At the r2SCAN level, Au₂Ir₂Ni (R3̄m, no. 166) shows a D(E) averaged from about 0.2 eV below to about 0.2 eV above EF of 0.886 states/eV per atom, a near-EF spin polarization of -24.54 % and a highest spin moment of any atom of 0.895 Bohr magnetons.